Computed values

Formula  Symmetry  Theory  Volume [A^3/atom]
HfZrAg  #129  N12  20.5